First-principles data

r2SCAN gives PdB<sub>2</sub>O<sub>4</sub> in #122 an average QTAIM atomic volume of Pd of 17.5 Å³, an average QTAIM atomic volume of B of 1.1 Å³ and an average QTAIM atomic volume of O of 11.2 Å³.
r2SCAN gives Pd<sub>6</sub>Sn<sub>2</sub>Sb in #189 an average QTAIM atomic volume of Pd of 17.3 Å³, an average QTAIM atomic volume of Sn of 16.7 Å³ and an average QTAIM atomic volume of Sb of 17.0 Å³.
r2SCAN+rVV10 predicts that Na<sub>4</sub>Se<sub>5</sub>U in I4/m, tetragonal has an average QTAIM atomic volume of Na of 9.3 Å³, an average QTAIM atomic volume of U of 19.1 Å³ and an average QTAIM atomic volume of Se of 38.0 Å³.
r2SCAN+rVV10 predicts that Ba<sub>2</sub>SrZn<sub>2</sub>Ge<sub>2</sub> in #166 has an average QTAIM atomic volume of Ba of 45.2 Å³, an average QTAIM atomic volume of Sr of 20.1 Å³, an average QTAIM atomic volume of Zn of 21.4 Å³ and an average QTAIM atomic volume of Ge of 31.5 Å³.
r2SCAN+rVV10 predicts that BaMg<sub>2</sub>Sb<sub>2</sub> in #62 has an average QTAIM atomic volume of Ba of 30.7 Å³, an average QTAIM atomic volume of Mg of 7.6 Å³ and an average QTAIM atomic volume of Sb of 55.4 Å³.
r2SCAN gives Ba<sub>2</sub>Mg<sub>3</sub>In<sub>4</sub>Al in #115 an average QTAIM atomic volume of Ba of 30.2 Å³, an average QTAIM atomic volume of Mg of 10.0 Å³, an average QTAIM atomic volume of In of 43.0 Å³ and an average QTAIM atomic volume of Al of 24.5 Å³.
r2SCAN+rVV10 gives C<sub>2</sub>H<sub>8</sub>N<sub>4</sub>O<sub>4</sub>Se in #2 an average QTAIM atomic volume of C of 4.2 Å³, an average QTAIM atomic volume of H of 2.4 Å³, an average QTAIM atomic volume of O of 16.7 Å³, an average QTAIM atomic volume of N of 15.9 Å³ and an average QTAIM atomic volume of Se of 15.7 Å³.
r2SCAN gives Sr<sub>2</sub>Al<sub>2</sub>Si in #12 an average QTAIM atomic volume of Sr of 21.8 Å³, an average QTAIM atomic volume of Al of 26.9 Å³ and an average QTAIM atomic volume of Si of 39.7 Å³.
r2SCAN+rVV10 gives BaGa in #166 an average QTAIM atomic volume of Ba of 49.1 Å³ and an average QTAIM atomic volume of Ga of 28.0 Å³.
r2SCAN+rVV10 gives Pd<sub>4</sub>SnSb<sub>12</sub> in #204 an average QTAIM atomic volume of Pd of 19.5 Å³, an average QTAIM atomic volume of Sn of 28.6 Å³ and an average QTAIM atomic volume of Sb of 26.7 Å³.
r2SCAN predicts that Mn<sub>2</sub>PtAuSb<sub>2</sub> in #160 has an average QTAIM atomic volume of Mn of 13.6 Å³, an average QTAIM atomic volume of Pt of 24.3 Å³, an average QTAIM atomic volume of Au of 24.8 Å³ and an average QTAIM atomic volume of Sb of 24.9 Å³.
r2SCAN+rVV10 gives vacancy-ordered double perovskite Cs2PdBr6 in Fm-3m an average QTAIM atomic volume of Cs of 35.5 Å³, an average QTAIM atomic volume of Pd of 14.2 Å³ and an average QTAIM atomic volume of Br of 34.7 Å³.
r2SCAN gives NbPd<sub>6</sub>Sn in #123 an average QTAIM atomic volume of Nb of 12.7 Å³, an average QTAIM atomic volume of Pd of 16.1 Å³ and an average QTAIM atomic volume of Sn of 16.2 Å³.
r2SCAN predicts that FrCa<sub>2</sub>Ta<sub>3</sub>O<sub>10</sub> in #123 has an average QTAIM atomic volume of Fr of 37.3 Å³, an average QTAIM atomic volume of Ca of 12.4 Å³, an average QTAIM atomic volume of Ta of 9.2 Å³ and an average QTAIM atomic volume of O of 14.7 Å³.
r2SCAN+rVV10 predicts that Ca6Sb3P in P21/c has an average QTAIM atomic volume of Ca of 16.6 Å³, an average QTAIM atomic volume of Sb of 61.0 Å³ and an average QTAIM atomic volume of P of 44.2 Å³.
r2SCAN+rVV10 predicts that C<sub>20</sub>H<sub>11</sub>N<sub>3</sub> in #2 has an average QTAIM atomic volume of C of 10.1 Å³, an average QTAIM atomic volume of H of 6.1 Å³ and an average QTAIM atomic volume of N of 20.1 Å³.